Simulation summary

crystal, symmetry, system, theory, remark, result
baddeleyite-type hafnia, -, "interstitial Ag, spin magnetic moments of 0 and 1 μB in charge states +3 and +2, respectively", r2SCAN meta-GGA, "the host also self-traps holes; such barriers missed their lab check, and real ones can be far lower", classical capture barrier from the configuration-coordinate curves (hole capture at charge +2) 0.04 eV; Marcus capture barrier (hole capture at charge +2) 0.04 eV
interstitial H in a non-crystalline In-Ga-Zn mixed oxide (In:Ga:Zn = 1:3:2 by moles of metal), -, "168-atom supercell, sample 5, EF at the CBM, referenced to ½H2", HISS, a learned potential made the glass; not checked against measurements; includes a lasting rearrangement of the glass, "formation energy at the most stable site (charge -1, as a hydroxyl beside two trapped electrons) 0.05 eV"
solution-phase equilibrium [TeOF3(OH)2]⁻ ⇄ [TeO2F3(OH)]²⁻ + H⁺ (solvent: water), -, -, r²SCAN-D4/SMD//B3LYP-D4 with 12 explicit outer waters, the same calculation in ωB97M-V/SMD missed its lab check; the method's mean absolute error on like measurements is 2.6 log units, pKa at 25 °C 6.2
wurtzite gallium nitride, P63mc, "substitutional B on the Ga site, charge state 0, defect concentration 1×10²⁰ cm⁻³, orientational average", PBEsol (partly with r²SCAN force constants) + T-matrix and Boltzmann transport, "the same calculation in r2SCAN missed its lab check; from a small supercell, whose images affect the defect strongly", lattice thermal conductivity at 300 K (with only the defect's mass change) 156 W/(m K); lattice thermal conductivity at 300 K (with only the defect's force-constant change) 166 W/(m K)